DFT results

Pb2ZrTiO6 (PZT 50/50) in R3m, No. 160, beryllium-on-zirconium substitution (Be_Zr) | HSE | nearest-neighbour Be–O distance, charge state 0 1.54 angstrom | off-center displacement of Be (charge state 0) 1.06 angstrom | nearest-neighbour Be–O distance, charge state -2 1.55 angstrom | off-center displacement of Be (charge state -2) 0.94 angstrom